Computed values

We ran r²SCAN on Ta on Mg's site in MgZn3Se4 [P-43m] (an ordered alloy) and found that its distance between Ta and its nearest neighbor Se in the +3 charge state is 2.44 Å, its off-center displacement of Ta (charge state +3) is 0.02 Å, its distance between Ta and its nearest neighbor Se in the +2 charge state is 2.47 Å, its off-center displacement of Ta (charge state +2) is 0.00 Å, its distance between Ta and its nearest neighbor Se in the +1 charge state is 2.53 Å and its off-center displacement of Ta (charge state +1) is 0.01 Å.